DFT results

When MgPd5Ga2 (space group I4/mmm) is calculated with r²SCAN, the atomic volume is 14.8 Å^3/atom. When P$_{2}$Se (space group C2/m, #12) is calculated with r2SCAN+rVV10, the phosphorus 3p occupation number per atom is 3.2, the selenium 4p occupation number per atom is 4.2 and the mean energy of the filled selenium 4p states measured from the valence band edge is -3.76 eV. When CsTlHgSe$_{2}$ (space group P2/c, #13) is calculated with r2SCAN+rVV10, the E above hull is 40 meV/atom, the energy of cohesion is 2.54 eV/atom, the density is 6.85 g/cm^3 and the formation energy with SOC is -0.677 eV/atom. When C$_{12}$H$_{12}$CdCl$_{2}$N$_{4}$ (space group P-1, #2) is calculated with r2SCAN+rVV10, the cadmium 4d occupation number per atom is 10, the mean energy of the filled cadmium 4d states measured from the valence band edge is -7.01 eV, the carbon 2p occupation number per atom is 2.8, the mean energy of the filled carbon 2p states measured from the valence band edge is -4.74 eV, the nitrogen 2p occupation number per atom is 3.6 and the mean energy of the filled nitrogen 2p states measured from the valence band edge is -5.21 eV. When Tl$_{2}$HfI$_{6}$ (space group R-3, #148) is calculated with r2SCAN+rVV10, the thallium 6s occupation number per atom is 2.0, the mean energy of the filled thallium 6s states measured from the valence band edge is -4.07 eV, the thallium 6p occupation number per atom is 0.9, the hafnium 5d occupation number per atom is 2.6, the iodine 5p occupation number per atom is 5.2 and the mean energy of the filled iodine 5p states measured from the valence band edge is -1.63 eV. When La$_{5}$Ru$_{3}$Ga$_{2}$ (space group I2$_{1}$3, #199) is calculated with r²SCAN, the shear modulus is 23.2 GPa, the E is 63.2 GPa, the Poisson's ratio σ is 0.36, the density is 7.78 g/cm^3, the B is 75.2 GPa and the universal anisotropy index (5G_V/G$_{R}$ + K$_{V}$/K$_{R}$ − 6) is 0.43. We ran r2SCAN+rVV10 on Cd2As3At (space group C2/c) and found that its As–As nearest-neighbor distance is 2.42 angstrom, its Cd–As nearest-neighbor distance is 2.66 angstrom and its Cd–At nearest-neighbor distance is 3.07 angstrom. We ran r²SCAN on NbRuSi (space group Pnma, #62) (remark: metallic, and in good metals electrons carry most of the heat) and found that its bulk-to-shear modulus ratio is 2.26, its longitudinal wave velocity is 6.79 km s⁻¹, its v$_{t}$ is 3.58 km s⁻¹, its average acoustic velocity is 4.01 km s⁻¹, its Debye temperature (Θ$_{D}$) is 487 K and its lower limit of lattice thermal conductivity is 1.3 W/m-K. When Ca$_{2}$TiPt$_{7}$P$_{3}$ (space group I-4m2, #119) is calculated with r²SCAN, the average Bader volume per Ca atom is 12.3 Å3, the average Bader volume per Ti atom is 9.1 Å3, the average Bader volume per Pt atom is 19.9 Å3 and the average Bader volume per P atom is 15.3 Å3. When La$_{2}$CuGa (space group P4/mmm, #123) is calculated with r²SCAN, the unscreened Drude plasma frequency ħω_p is 4.15 eV, the smallest principal Drude plasma energy ħω_p is 4.00 eV, the energy of the lowest-lying plasmon is 11.63 eV, the plasmonic FOM (−Re ε/Im ε) at 633 nm is 0.18, the percentage of solar radiation absorbed by an opaque slab is 38 % and the daylight transmittance of a 10 nm film is 22 %. When Hf$_{4}$GeC$_{2}$ (space group Cmcm, #63) is calculated with r²SCAN, the mean Bader charge on hafnium atoms is 1.58 e, the mean Bader charge on germanium atoms is -1.81 e and the mean Bader charge on carbon atoms is -2.24 e. When Nb$_{2}$FeSi$_{3}$ (space group P6$_{3}$/mmc, #194) is calculated with r²SCAN, the Fe–Si nearest-neighbor distance is 2.35 angstrom and the Nb–Nb nearest-neighbor distance is 2.73 angstrom.